Calculated properties

Formula  System  Functional  Remark  Result
low-cristobalite SiO₂(101) (single-silanol coverage: 4.9 nm⁻²)  band of the C-H stretch of CH bonded to two C and Hf (5 modes per cell) at the reacting site after the step O-H* + HfCp(NMe2)3 → O-Hf(C5H5)(NMe2)2* + HNMe2, 1.6 nm² surface cell  rev-vdW-DF2  the product may have lower forms  average length of the bonds undergoing the stretching vibration 1.089 Å
Si(110) slab with H atoms on the remaining surface sites  band of the Si-Si stretch of SiH3 bonded to Si (mixed with the motion of the slab's own bonds; Si-Si stretch of SiH2 bonded to two Si; one mode per cell) at the reacting site after the step Si2H6(g) → Si2H5* + H* (at two bonded surface atoms (bare Si and bare Si)), 1.3 nm² surface cell  rev-vdW-DF2  the product may have lower forms  average length of the bonds undergoing the stretching vibration 2.352 Å
hydroxyl-covered (0001) face of alpha-Al₂O₃ with 15.3 bridged OH groups/nm²  band of the O-H stretch of OH bonded to two Al (the higher in wavenumber of 2 such; 7 modes per cell), 1.4 nm² surface cell  PBEsol  -  average length of the bonds undergoing the stretching vibration 0.968 Å
hydroxylated monoclinic HfO2(-111), with 2.3 terminal OH and 2.3 bridging OH per nm²  band of the symmetric C-H stretch of CH3 bonded to C (one mode per cell) at the reacting site after the step OH* + EtSH → SEt* + H2O, 1.3 nm² cell  PBEsol  the product may have lower forms  average length of the bonds undergoing the stretching vibration 1.104 Å
NH₂/NH-terminated β-Si₃N₄(0001) (6.0 NH₂ nm⁻², 6.0 NH nm⁻²)  band of the symmetric N-H stretch of weakly hydrogen-bonded NH2 bonded to Si (3 modes per cell) at the reacting site before the step N-H* + HfCp(NMe2)3 → N-Hf(C5H5)(NMe2)2* + HNMe2, 1.5 nm² surface cell  r2SCAN+rVV10  -  average length of the bonds undergoing the stretching vibration 1.011 Å; Cartesian interatomic force constant along the bond 41.8 eV/Å²; d(H···N) 2.24 Å
Ge(100)-2×1 saturated with one OH and one H per dimer (OH groups aligned on one side of the row)  band of the O-H stretch of OH bonded to Ge (2 modes per cell) at the reacting site before the step O-H* + Hf(NMe2)4 → O-Hf(NMe2)3* + HNMe2, 1.3 nm² surface cell  r2SCAN+rVV10  -  average length of the bonds undergoing the stretching vibration 0.965 Å; Cartesian interatomic force constant along the bond 48.8 eV/Å²
NH₂/H-terminated AlN(101̄0) (one NH₂ on each surface Al, one H on each surface N)  band of the N-C stretch of CH3 bonded to N (the 3rd highest in wavenumber of 3 such; 2 modes per cell) at the reacting site after the step N-H* + Hf(NEtMe)4 → N-Hf(NEtMe)3* + HNEtMe, 0.9 nm² surface cell  r2SCAN+rVV10  the product may have lower forms  average length of the bonds undergoing the stretching vibration 1.458 Å
diamond(111) with each topmost C atom bonded to one H atom  band of the symmetric C-H stretch of CH3 bonded to Si (3 modes per cell) at the reacting site after the step C-H* + SiMe3(NMe2) → C-SiMe3* + HNMe2, 0.9 nm² surface cell  r2SCAN+rVV10  the product may have lower forms  average length of the bonds undergoing the stretching vibration 1.095 Å; Cartesian interatomic force constant along the bond 29.7 eV/Å²
H/Si₀.₅Ge₀.₅(100)-(2×1) with two H per dimer (one on each atom)  band of the Si-H stretch of SiH bonded to two Ge and Si (mixed with the Si-H stretch of SiH bonded to three Ge; 2 modes per cell) at the reacting site before the step Si-H* + Hf(NMe2)4 → Si-Hf(NMe2)3* + HNMe2, 1.2 nm² surface cell  r2SCAN+rVV10  one random arrangement of the alloy  average length of the bonds undergoing the stretching vibration 1.492 Å; Cartesian interatomic force constant along the bond 16.2 eV/Å²; contribution of the assigned motion to the band 75 %
clean Ru(0001) surface  band of the symmetric Ru-F stretch of F bonded to three Ru (one mode per cell) at the reacting site before the step F* + BF2* → BF3 (earlier: BF3 dissociates at its bond to F), 1.0 nm² surface cell  PBEsol  -  average length of the bonds undergoing the stretching vibration 2.239 Å
hydroxylated MgO(111), with 13.1 bridging OH per nm²  band of the symmetric Mo-O stretch of O bonded to Mo (one mode per cell) at the reacting site after the step O-H* + MoO2Cl2 → O-MoO2Cl* + HCl, 0.9 nm² surface cell  r2SCAN+rVV10  the product may have lower forms  average length of the bonds undergoing the stretching vibration 1.703 Å; Cartesian interatomic force constant along the bond 44.8 eV/Å²
otherwise H-terminated 4H-SiC(112̄0)  band of the C-Si stretch of SiH3 bonded to C (mixed with the motion of the slab's own bonds; one mode per cell) at the reacting site after the step SiH4(g) → SiH3* + H* (at two bonded surface atoms (bare Si and bare C)), 1.1 nm² surface cell  r2SCAN+rVV10  the product may have lower forms  average length of the bonds undergoing the stretching vibration 1.907 Å; Cartesian interatomic force constant along the bond 10.1 eV/Å²; contribution of the assigned motion to the band 34 %